crystal  space group  system  theory  remark  result
reaction Ru(CH2CHCHCH2)(PhEt)* → Ru(cyclo[C(CH2CH2)CHCHCHCHCH])(CH2CHCHCH2)* + H* on Ru(10-15) precovered with 11.8 H per nm²  -  1.69 nm² cell, PhEt: ethylbenzene  rev-vdW-DF2  this method missed its lab check on clean surfaces' barriers; an adsorbate's ring lies on the surface, and has nearly left its metal  activation energy (Ea) relative to the adsorbed reactant state 1.16 eV
rhombohedral perovskite AlLaO3  -  titanium replacing lanthanum  DD-RSH-CAM  this method missed its lab check on levels  ZPL energy for electron capture by the +1 charge state 3.47 eV; reorganisation energy λ for electron capture by a centre of charge +1 1.48 eV; mean phonon energy Eph for capture of an electron by the +1 charge state 76 meV; lower-bound estimate of the Huang–Rhys parameter S for electron trapping in charge state +1 19.6; classical electron capture barrier ΔEb (initial charge +1) 0.66 eV; emission peak energy for radiative electron capture in charge state +1 1.98 eV
Si/Ti-terminated TiSi(210) with one Ti atom 5.1 Å below the surface replaced by As  -  axes b < c < a  BEEF-vdW on rescaled rev-vdW-DF2 geometries  the same calculation in rev-vdW-DF2 missed its lab check on pure metals  As-on-Ti defect formation energy E_f (chemical potentials: gas-phase AsH3 − 3/2 H2 for As, elemental solid for Ti) 3.27 eV
an O vacancy with added H near the interface of HfO2 on GaN(0001)  -  0.8 Å into the amorphous HfO2 from interface 1, the Ga face, (0001), of GaN against HfO2  HISS  one site in one model; the passivant doesn't stay bonded at the defect; includes a wider rearrangement of the stack; the same calculation in HSE06 missed its lab check  (+3/+1) charge transition level above the VBM of GaN 1.83 eV
La+V co-substituted ZrO2 with the tetragonal P42/nmc structure (cation-site fractions: 9.38% La, 9.38% V)  -  stress-free, one quasi-random Zr26La3V3O64 cell  PBEsol  not checked against measurements; the tetragonal cell is distorted, and is tetragonal only on average  average ion-clamped dielectric constant ε∞ 5.66
amorphous oxide with a metal composition of In:Ga:Zn = 10:1:1  -  O atom (bonded to 4 In; 3.44 Å from the defect) at an O vacancy (charge +2; the missing O was bonded to 2 In and 1 Zn; nearest metals Zn at 1.7 Å, In at 2.5 Å, In at 2.6 Å, In at 3.4 Å and In at 3.5 Å)  LAK on r2SCAN geometries  such values missed their lab check; a learned potential made the glass; the sign means little, as η is near 1  ¹⁷O NMR quadrupolar coupling parameter C_Q 1.65 MHz
reaction Al(N(CH3)2)3* → Al(N(CH3)2)2* + N(CH3)2* on Al/Ni-terminated NiAl(110) precovered with 2.4 acac per nm²  -  1.64 nm² cell, acac: acetylacetonate  harmonic transition-state theory on rev-vdW-DF2  this method missed its lab check on clean surfaces' barriers; may be too fast, as any rise to the separated fragments isn't counted  log₁₀ of the forward rate constant kf (s⁻¹) at 200 °C 3.9; log₁₀ of the forward rate constant kf (s⁻¹) at 300 °C 5.5; log₁₀ of the forward rate constant kf (s⁻¹) at 400 °C 6.6; log10 γ (reaction probability per gas-phase collision with the surface, no blocking by the layer, 300 °C) -11.3
bare (100)-oriented germanium surface with asymmetric dimers in a primitive (2×2) pattern  -  C atom (in C6H14N; bonded to 3 H and C; one of 4 alike) of the adsorbed product of the step SiH3(NiPr2) → SiH3* + NiPr2*, coverage 0.78 per nm²  HSE06 ΔSCF on r2SCAN+rVV10 geometries  its lab check passed, but had no case like this; the product may have lower forms  EB(C 1s) (adsorbate-free surface E_vac = 0, calibrated to one experimental line) 289.21 eV
transition state of the gas-phase oxidative addition Rh(acac)(cod) + CH4 → RhH(acac)(CH3)(cod)  -  singlet path; acac: acetylacetonate, cod: 1,5-cyclooctadiene  ωB97X-D3(BJ)  -  imaginary frequency ν‡ (absolute value) 940 cm-1; sum of Hirshfeld charges on the atoms of the first reactant 0.09 e
Al2SbAs  #115  potassium interstitial defect, an ordered alloy, with the pure elements as reservoirs  rev-vdW-DF2 with HSE06 band edges  a lower state may be missing; not checked against measurements  defect formation energy at mid-gap 1.50 eV; favored charge state for the Fermi level at the gap center 1 e
wurtzite AlN  #186  hafnium replacing aluminum adjacent to a vacancy on the aluminum sublattice, charge -1, spin 1/2, about C1 symmetry, nucleus: Al with 4 N at 1.87 to 1.89 Å, 1.87 Å from the atom with the most spin  HSE06  the sign means little, as η is near 1  ²⁷Al nuclear quadrupole coupling constant (NQCC) 3.25 MHz; EFG asymmetry (Vxx − Vyy)/Vzz 0.99
VSi2  P6222  randomly placed Si vacancies, 12.2 per 100 lattice sites, or 18% of the Si sites, begun with parallel moments  PBEsol  the lattice partly rebuilt itself on relaxing; a cell changed shape, which a film might not allow  N(EF) 0.61 states/(eV atom)
A-type La2O3  -  cobalt replacing lanthanum, charge -1, spin 3/2, about C3v symmetry, nucleus: Co with 4 O at 2.00 to 2.08 Å, part of the defect and with the most spin  r2SCAN on HSE06 geometries  transition-metal guests' couplings missed their lab check; the orbital term is left out, and may be large; in a test radical the isotropic part was over 25% off the all-electron value  one-third of the trace of the ⁵⁹Co hyperfine tensor -91.4 MHz; anisotropic ⁵⁹Co hyperfine parameter b (A∥ = a + 2b) -47.9 MHz
(2×1)-reconstructed Si(100) carrying one Cl on every dimer atom  -  etch step Cl(g) → Cl (on its neighbour Si), with the surface's Si-Si parted (the first reaction of Cl• near the C-Si back bond of (*Si)2CCl2; once the site has reacted with 1 Cl2; C in place of the reacting Si atom), 1.18 nm² cell  RPBE//r2SCAN+rVV10  r2SCAN+rVV10 missed its lab check on barriers; a lower path may exist; another bond may react more easily; includes the strain of a crowded layer; its electronic state is in doubt; semilocal DFT tends to lower or remove radicals' barriers; the etchant has already bound at the start; the path was followed in a higher electronic state; the saddle may be that of another motion; without the halogen atom's spin-orbit coupling  ETS relative to the separated reactants 0.16 eV
V_O–N complex near the a-HfO2/a-In2O3 interface  -  2.4 Å into the amorphous In2O3 from interface 1  HSE06  one site in one model  integrated spin density in charge state +5 0.00 Bohr magnetons; shortest bond length of the N atom, to O, charge state +5 1.236 Å; Q(N) from IAO analysis, charge state +5 0.38 e
otherwise clean GaP(110)  -  reaction CH3* + H* → CH4(g) (recombinative desorption) at two top atoms that face each other across a trough (Ga-CH3 and P-H), 1.25 nm² cell  r2SCAN+rVV10  -  change in the slab's outward dipole per supercell on going from the initial surface to the saddle point 0.10 e Å; Δμz per cell (z outward, surface after the step minus surface before, any gaseous product removed) -0.07 e Å